DFT results

| Crystal | Symmetry | Case | Functional | Remark | Result |
|---|---|---|---|---|---|
| SrCa3AgPd3 | No. 25 | - | PBEsol | - | atomic volume 22.6 Å³ per atom |
| TiNi3Zn2 | No. 164 | - | PBEsol | - | electronic density of states near the Fermi level (within about 0.4 eV) 0.689 states/eV per atom; G_VRH 38.85 GPa; Hill Young's modulus E_H 108.6 GPa; C11 288.7 GPa; C12 138.3 GPa; C13 100.0 GPa |
| TiV2WN2 | No. 44 | (010) facet, 4.2 Å slab | PBEsol+DMFT | - | largest persistent d-electron local moment in the paramagnet 0.281 Bohr magnetons; largest unscreened (instantaneous) d-shell local moment 1.854 Bohr magnetons; quasiparticle mass enhancement 1.301 |
| ordered AlP0.4Sb0.6 | No. 44 | - | r2SCAN | - | hole conductivity effective mass (directional harmonic mean) 0.296 m_e |
| TaMo2CN2 | No. 187 | neutral Mo vacancy, 24-atom supercell, elemental reference states | HSE06 | doubtful: it includes the strain energy of another functional's geometry | energy of formation 3.79 eV |
| ordered Sn0.375Ge0.25Si0.375 | No. 25 | neutral Si on the Sn site (site 2 of 3), periodic cell with 32 atoms | WC | - | calculated energy gap between occupied and unoccupied states 0.000 eV |
| Sr2SiF8 | C2/m | (001) surface, 13.1 Å film | WC | - | conduction band minimum below the vacuum level 0.66 eV |
| IrIn2 | No. 225 | (110) facet, 11.2 Å slab | r2SCAN | - | γ_surf 1.10 J m⁻² |